First-principles data

When Pr2MgAu5Zn2 in R-3m is calculated with PBEsol, Reuss's bound at 300 K, the Reuss lower bound on the bulk modulus at T = 300 K from GGA-PBEsol is 89.6 GPa.
We ran PBEsol, Reuss's bound at 300 K on Zr4RuOsSi4 in Cm and found that its Reuss lower bound on the bulk modulus at T = 300 K from GGA-PBEsol is 170.2 GPa.